DFT results

Q: What does r2SCAN with HSE06 band edges give for a P_Si center in chalcopyrite cadmium silicon arsenide in I-42d (growth conditions giving the lowest defect formation energy) (remark: further charges may be stable)?
A: The formation energy with Fermi level at valence band top (charge +1) is 0.28 eV, the formation energy with Fermi level at valence band top (charge 0) is 1.52 eV, the formation energy with Fermi level at valence band top (charge -1) is 2.64 eV, the formation energy with Fermi level at valence band top (charge -2) is 4.56 eV and the formation energy with Fermi level at valence band top (charge -3) is 6.48 eV.

Task: estimate the r2SCAN+rVV10 result for the (001) surface of SrLaAgSeS2 in Cmcm (ending in half a plane of SrAgSe over S, from the bulk band edges).
Answer: ionization energy 5.5 eV

Q: What does r2SCAN with HSE06 band edges give for a F_Se center in orthorhombic Mg2ZnSeS2 in Cmc21?
A: The unpaired electrons (charge +1) is 0.00, the unpaired electrons (charge 0) is 1 and the unpaired electrons (charge -1) is 0.00.

Q: What does r2SCAN+rVV10 with HSE06 band edges give for a Nb_Mo center in 2H-molybdenum disulfide in P63/mmc (remark: The perfect crystal gains by a distortion that a defect or a carrier set off in another calculation, so it is probably unstable at 0 K, and these numbers are for the undistorted form)?
A: The transition level above valence band (0/-1) is 0.09 eV and the transition level below conduction band (0/-1) is 1.35 eV.